{"compound": "adsorbate-free (010) face of NiSi (Miller indices referred to the Pnma cell with b shortest)", "system": "reaction HfCl4 → HfCl3* + Cl* at a full inhibitor layer of butanethiol (bound by BuSH → C4H9S* + H*; 4.4 per nm²), less one molecule per cell,, 1.13 nm² periodic slab model", "method": "rev-vdW-DF2//r2SCAN+rVV10", "remark": "not checked against measurements; other bonds change too; the reference layer relaxed to a lower form; the slab has a lower form", "reaction energy (from the separated reactants to the adsorbed products) [eV]": -0.62}